[a mean-field microkinetic model on RPBE//rev-vdW-DF2 (worse than guessing on published processes)] thermal ALD of Rh on Rh(111) using RhCl3 and CH3CH(CH3)OH, doses: 10 Pa for 2 s then 100 Pa for 10 s, with 5 s purges (remark: this model missed its lab check; unlimited, CVD-like growth from an endless supply of gas): net Rh GPC at 200 °C = 2.0 atoms/nm², net Rh GPC at 300 °C = 40 atoms/nm², net Rh GPC at 400 °C = 960 atoms/nm²